At the r²SCAN level, Ag15InSn7TcSe8S16 in #1 shows an energy of formation of -0.29 eV per atom. At the r2SCAN+rVV10 level, Ta$_{4}$SiTe$_{4}$ in P4/m, No. 83 (spin-unpolarized) shows an energy of formation of -0.56 eV per atom. According to r²SCAN, Ce2TaC2 in Immm has an energy of formation of -0.36 eV per atom. At the r2SCANh level, Mg$_{11}$PdW$_{12}$O$_{48}$ in P2, No. 3 shows an energy of formation of -2.55 eV per atom. At the r²SCAN level, Na2Li2Sr2CaSi2N6 in P1 shows an energy of formation of -0.94 eV per atom. According to r²SCAN, Mn$_{12}$Al$_{14}$Pb$_{3}$ in P4/mmm, No. 123 has an energy of formation of -0.24 eV per atom. At the rev-vdW-DF2 level, 2H-MoS2 in P63/mmc shows an energy of formation of -0.95 eV per atom. As measured, it has a formation enthalpy of -271.8 kJ/mol (molybdenite, 298.15 K). According to r²SCAN, NiPt2InTe2 in P63/mmc has an energy of formation of -0.35 eV per atom. According to r²SCAN, Mo$_{23}$Rh$_{4}$Al$_{3}$ in P4/nmm, No. 129 has an energy of formation of -0.20 eV per atom. At the r2SCAN+rVV10 level, In$_{19}$As$_{14}$Te$_{7}$ in P31m, No. 157 shows an energy of formation of -0.34 eV per atom. According to r²SCAN, Mn$_{6}$Ni$_{16}$Si$_{7}$ in Fm$\bar{3}$m, No. 225 has an energy of formation of -0.52 eV per atom. According to r²SCAN, Na3Cd2SbO6 in Fddd has an energy of formation of -1.67 eV per atom. At the r2SCAN+rVV10 level, GeAs2Te5 in Pnma shows an energy of formation of 0.06 eV per atom. At the r2SCAN+rVV10 level, Cd$_{2}$In$_{2}$Se$_{5}$ in Pm, No. 6 shows an energy of formation of -0.69 eV per atom. According to r2SCAN+U, Ti2W3O13 in C2221 has an energy of formation of -2.54 eV per atom. According to r²SCAN, Na$_{5}$NdO$_{4}$ in Immm, No. 71 has an energy of formation of -1.91 eV per atom.